HSE06+D3 predicts that tungsten(IV) sulfide (space group #190) (remark: with a line 82% as strong at 375 cm⁻¹) has a strongest Raman line above 50 cm⁻¹ in HSE06 of 452 cm⁻¹. hybrid DFT (HSE06) predicts that AlSi3C3N (space group #156) has a strongest Raman line above 50 cm⁻¹ in HSE06 of 756 cm⁻¹, a scattering efficiency of the strongest Raman line above 50 cm⁻¹ in HSE06 of 44.4 10⁻⁹ per cm and steradian, a scattering efficiency of all the Raman lines above 50 cm⁻¹, longitudinal ones aside, in HSE06 of 183.4 10⁻⁹ per cm and steradian, a share of the strongest Raman line in the spectrum's area, in HSE06 of 24 % and a highest vibration at Γ, without the longitudinal shift, in HSE06 of 925 cm⁻¹.